DFT results

| Crystal | Symmetry | Method | Result |
|---|---|---|---|
| BeSiP2 | I-42d | r2SCAN shifted to the HSE06 gap | ordinary index no at 589 nm (E ⊥ c) 3.11; refractive index along the c axis at 589 nm 3.12 |
| LiTl3S2 | C2/m | r2SCAN+rVV10 shifted to the HSE06 gap | refractive index nb at 589 nm 3.46; refractive index at 589 nm nearly normal to the ab plane 3.63; index of refraction at 589 nm along a principal axis tilted 10° from a 4.04 |
| BaLa2O7Ru | P21/c | r2SCAN shifted to the HSE06 gap | n at 589 nm along the indicatrix axis 46° from the crystallographic c axis 2.39; n(589 nm) at 39° from the b axis 2.78; n at 589 nm along the indicatrix axis 47° from the crystallographic c axis 3.22 |
| Fr2O2Pt | I4/mmm | r2SCAN+rVV10 shifted to the HSE06 gap | ordinary index no at 589 nm (E ⊥ c) 1.90; refractive index along the c axis at 589 nm 2.30 |
| AcCl8Fe2 | P-1 | r2SCAN+U+rVV10 shifted to the HSE06 gap | n(589 nm) at 55° from the b axis 1.89; n at 589 nm along the indicatrix axis 8° from the crystallographic c axis 1.95; n(589 nm) at 36° from the b axis 1.98 |
| FeGaInO4 | Imma | r2SCAN+U shifted to the HSE06 gap | refractive index along the a axis at 589 nm 2.06; refractive index nb at 589 nm 2.08; refractive index along the c axis at 589 nm 2.07 |
| AsBaMgPSr | Cmc21 | r2SCAN+rVV10 shifted to the HSE06 gap | refractive index along the a axis at 589 nm 3.15; refractive index nb at 589 nm 3.26; refractive index along the c axis at 589 nm 3.30 |
| Li2SnGeBr6 | R3 | r2SCAN+rVV10 shifted to the HSE06 gap | ordinary index no at 589 nm (E ⊥ c) 2.22; refractive index along the c axis at 589 nm 2.18 |
| Mn2O6ScTa | P21/c | r2SCAN+U shifted to the HSE06 gap | n at 589 nm along the indicatrix axis 52° from the crystallographic c axis 2.14; refractive index nb at 589 nm 2.17; index of refraction at 589 nm along a principal axis tilted 17° from a 2.17 |
| AlCrSbO6 | P42nm | r2SCAN+U shifted to the HSE06 gap | ordinary index no at 589 nm (E ⊥ c) 2.49; refractive index along the c axis at 589 nm 2.59 |
| Br8PbPuRb2 | P2/m | r2SCAN+rVV10 shifted to the HSE06 gap | index of refraction at 589 nm along a principal axis tilted 34° from a 1.74; refractive index nb at 589 nm 1.76; n at 589 nm along the indicatrix axis 33° from the crystallographic c axis 2.14 |
| BrFPd | R-3m | r2SCAN+rVV10 shifted to the HSE06 gap | ordinary index no at 589 nm (E ⊥ c) 2.50; refractive index along the c axis at 589 nm 2.30 |